Calculated properties

Compound; Space group; Theory; Spectral reflectance R(λ) at 450 nm [%]; Spectral reflectance R(λ) at 550 nm [%]; Spectral reflectance R(λ) at 633 nm [%]; Spectral reflectance R(λ) at 650 nm [%]
Y5As4Te; Immm; r2SCAN+rVV10; 36; 35; 32; 32
AgNi2Si4; R-3m; r2SCAN; 49; 48; 46; 45
Zn2Ni2Ca3P4; P-3m1; r2SCAN; 29; 29; 26; 27
AuP2; C2/c; r2SCAN; 46; 40; 33; 33
MgYB4; Pbam; r2SCAN; 34; 37; 41; 42
SrCaAl2; Amm2; r2SCAN; 45; 49; 51; 50
Pd3Gd7; P63mc; r2SCAN; 48; 49; 56; 57
Bi4SnCa2; I4/mmm; r2SCAN+rVV10; 63; 73; 77; 77
lanthanum tritelluride; Cmcm; r2SCAN+rVV10; 27; 37; 63; 64
Bi2ZnPt7P2; I4/mmm; r2SCAN; 62; 64; 64; 64
Ru6NbY5; Immm; r2SCAN; 43; 47; 50; 50
BaYPd10; Pmmm; r2SCAN; 53; 59; 61; 61
Al2PtLi2; R-3m; r2SCAN; 39; 60; 66; 67
Al11Y; I41/amd; r2SCAN; 84; 85; 86; 86
AlTa4C2S; P-6m2; r2SCAN; 44; 50; 57; 57
Ca7Ni4Si13; P4/m; r2SCAN; 51; 53; 53; 53
Cu4Mg8Y; I4/mmm; r2SCAN; 63; 64; 63; 64
TiRh2Cu; Pmmn; r2SCAN; 61; 59; 52; 52
Ca2Rh3CuSb4; P-4m2; r2SCAN; 31; 45; 53; 55
ZnVGd2As2O2; P-4m2; r2SCAN; 31; 26; 24; 24
Rh5ZnGa6; Immm; r2SCAN; 49; 46; 47; 48
ZnPdNd; P-62m; r2SCAN; 48; 55; 55; 57
In5PdLa; P4/mmm; r2SCAN; 63; 66; 70; 71
SnEu; Cmcm; r2SCAN; 44; 40; 39; 39